HSE06 predicts that Li2Ba2ThS5(100) surface (C2/m, #12) (12.0 Å thick film) has a surface energy of 0.49 J/m2.

PET-MAD-S 1.6 (machine-learned potential) predicts that La3Ru2Cu4(010) surface (C2/m, #12) (8.4 Å thick film) has a surface energy of 1.06 J/m2.

r2SCAN gives a 2D form of RuTlOCl4 (C2/m, #12) (number of layers: 1) (remark: doubtful: it includes the strain energy of another functional's geometry) an energy of formation of -0.89 eV/atom.

r2SCAN predicts that a slab model of the (110) surface of Cs2TlVF6 (about 13 Å thick, with chlorine in place of the outermost fluorine) has an ionization energy of 5.06 eV.